1. tetragonal InGa2P3 (I-4m2): DFT-LDA CBM effective mass 0.11 m0
2. trigonal Ti2TaC2N (P-3m1): DFT (PBEsol) formation energy from the elements -1.21 eV per atom
3. hexagonal BeF2 (beryllium fluoride) (P6222): GW (G0W0@PBEsol) computed min. direct gap 12.89 eV
4. Al3N2P (P3m1): DFT (PBE) density of states within about 0.2 eV of the Fermi energy 0.110 states/eV per atom